{"formula": "MnPdPt3Zn3", "sg": "No. 47", "xc": "PET-OMat-S (machine-learned potential)", "G_VRH [GPa]": 60.02, "VRH-averaged elastic modulus E [GPa]": 160.1, "highest Γ-point phonon frequency of the simulation cell [cm-1]": 213.9, "E_mix (ref. MnPd4Zn3 and MnPt4Zn3, both Pmmm) [meV per atom]": -11.19, "Hill-averaged Poisson ratio": 0.334, "longitudinal sound speed in the polycrystalline material [km/s]": 4.253}
{"formula": "Al2GeO5", "sg": "No. 63", "xc": "MACE-MPA-0+D3(BJ) (machine-learned potential)", "G_VRH [GPa]": 100.7, "VRH-averaged elastic modulus E [GPa]": 257.5, "highest Γ-point phonon frequency of the simulation cell [cm-1]": 898.7, "Hill-averaged Poisson ratio": 0.278, "longitudinal sound speed in the polycrystalline material [km/s]": 8.745, "shear sound speed (polycrystalline) [km/s]": 4.846}
{"formula": "W2Ni3IrCo2", "sg": "No. 6", "xc": "r2SCAN", "G_VRH [GPa]": 118.8, "VRH-averaged elastic modulus E [GPa]": 314.4, "highest Γ-point phonon frequency of the simulation cell [cm-1]": 281.2, "Hill-averaged Poisson ratio": 0.323, "longitudinal sound speed in the polycrystalline material [km/s]": 5.561, "shear sound speed (polycrystalline) [km/s]": 2.841}
{"formula": "ordered In0.75Ga0.25Se", "sg": "No. 221", "xc": "optB88-vdW", "remark": "doubtful", "G_VRH [GPa]": 21.47, "VRH-averaged elastic modulus E [GPa]": 56.59, "E_mix (ref. InSe and GaSe, both Fm-3m) [meV per atom]": 6.373, "Hill-averaged Poisson ratio": 0.318, "longitudinal sound speed in the polycrystalline material [km/s]": 3.663, "shear sound speed (polycrystalline) [km/s]": 1.892}
{"formula": "Fe3Ni2Pd3", "sg": "No. 65", "xc": "EAM (force field)", "G_VRH [GPa]": 45.22, "VRH-averaged elastic modulus E [GPa]": 123.8, "highest Γ-point phonon frequency of the simulation cell [cm-1]": 255.6, "E_mix (ref. Fe3Pd5 and Fe3Ni5, both Cmmm) [meV per atom]": 27.03, "Hill-averaged Poisson ratio": 0.369, "longitudinal sound speed in the polycrystalline material [km/s]": 4.724}
{"formula": "ordered Hf0.5Ti0.5NiSi0.25Ge0.75", "sg": "No. 8", "xc": "SevenNet-l3i5 (machine-learned potential)", "G_VRH [GPa]": 44.89, "VRH-averaged elastic modulus E [GPa]": 122.5, "highest Γ-point phonon frequency of the simulation cell [cm-1]": 324.0, "E_mix (ref. HfTiNi2Si2 and HfTiNi2Ge2, both R3m) [meV per atom]": 7.104, "Hill-averaged Poisson ratio": 0.364, "longitudinal sound speed in the polycrystalline material [km/s]": 5.059}
{"formula": "ordered Cd0.75Zn0.25S0.25Te0.25Se0.5", "sg": "No. 38", "xc": "PBEsol", "G_VRH [GPa]": 16.25, "VRH-averaged elastic modulus E [GPa]": 44.06, "highest Γ-point phonon frequency of the simulation cell [cm-1]": 244.5, "E_mix (ref. Cd3ZnSTe3 and Cd3ZnSSe3, both Amm2) [meV per atom]": 23.08, "Hill-averaged Poisson ratio": 0.355, "longitudinal sound speed in the polycrystalline material [km/s]": 3.632}
{"formula": "Gd2CuPtAl8Ge4", "sg": "No. 12", "xc": "MACE-MPA-0 (machine-learned potential)", "G_VRH [GPa]": 36.50, "VRH-averaged elastic modulus E [GPa]": 94.99, "highest Γ-point phonon frequency of the simulation cell [cm-1]": 309.7, "E_mix (ref. GdPtAl4Ge2 and GdCuAl4Ge2, both R-3m) [meV per atom]": -2.779, "Hill-averaged Poisson ratio": 0.301, "longitudinal sound speed in the polycrystalline material [km/s]": 4.727}